DFT results

crystal & symmetry & system & theory & result \\
\hline
gallium niobate (GaNbO$_4$) & No. 119 & on the lattice of AlNbO4 & AM05 & calculated minimum direct band gap 2.126 eV \\
Al$_3$As$_3$BiIn & Pm, monoclinic & - & r2SCAN & crystallographic density D$_x$ 4.967 g/cm3; mean nearest-neighbour (NN) spacing 2.512 Å; lattice constant a 6.920 Å; unit-cell edge length b 4.187 Å; unit-cell parameter c 7.263 Å; β angle of the conventional unit cell 90.02 deg \\